DFT results

AuBaSn (P6_3/mmc, No. 194) by MACE-MPA-0 (machine-learned potential) -> formation energy -0.70 eV/atom
ordered PbCdSe0.5Te1.5 (Pm, No. 6) by MS0 -> formation energy -0.37 eV/atom
Ca2SeTe (P4/mmm) by HSE06 hybrid DFT (remark: doubtful: it includes the strain energy of another functional's geometry) -> formation energy -1.98 eV/atom
Cd2Zn2S3Se (Cmm2) by revTPSS (remark: doubtful: it includes the strain energy of another functional's geometry) -> formation energy -0.61 eV/atom
CoIr3Ta2 (R-3m, No. 166) by r2SCAN meta-GGA -> formation energy -0.27 eV/atom
Ga5N2P3 (Imm2) by PET-OMAD-S (machine-learned potential) -> formation energy -0.32 eV/atom
hexagonal β-CCuNS by PBEsol+D3 -> formation energy 0.21 eV/atom
GaN3Sc2 (Cmcm, No. 63) by r2SCAN meta-GGA -> formation energy -1.47 eV/atom
AsLiSr (P6_3/mmc, No. 194) by r2SCAN meta-GGA -> formation energy -1.22 eV/atom
HfS6Sn2 (R-3, No. 148) by rVV10 -> formation energy -0.83 eV/atom
Zn2Hg4Se5Te (P3m1) by DFT (PBEsol) -> formation energy -0.29 eV/atom
Co3PtNi2 (P3m1) by LAK (remark: doubtful: it includes the strain energy of another functional's geometry) -> formation energy 0.03 eV/atom